DFT results

Cd₄Se₃Te (P-4m2, No. 115) | HSE06 | unit cell dimension a: 4.426 Å | lattice constant c: 12.45 Å
triclinic CuO₄W, silver substitutional on tungsten, 1 in 4 | r2SCAN (remark: not the ground state) | largest single-site spin moment (m_max): 0.852 μB
GePd₄Si₃ (Pm, No. 6), zinc substitutional on silicon (site 3 of 3), 1 in 12 | r2SCAN+rVV10 | DOS within ~0.4 eV of EF: 0.243 states/eV per atom
C₄OZr₈ (P-4m2, No. 115), boron substitutional on carbon (site 3 of 3), 1 in 8 | r2SCAN+SOC | DOS within ~0.4 eV of EF: 0.486 states/eV per atom
CuHfTi (P4/nmm, No. 129) | PET-MAD-S 1.6 (machine-learned potential) | cell volume per atom: 16.8 Å³/atom
α-Ga2O3 (R-3c) | HISS | calculated minimum vertical band gap: 6.073 eV [experiment: smallest direct gap = 5.32 eV (corundum)]
AlAsInSb (Pmn2₁, No. 31), (100) surface plane, 19.5 Å film | r2SCAN | calculated band gap: 1.25 eV
Al₂In₆N₅P₃ (Cm, No. 8), neutral indium vacancy defect (site 6 of 6), 32-atom cell | PBEsol | DOS within ~0.4 eV of EF: 0.349 states/eV per atom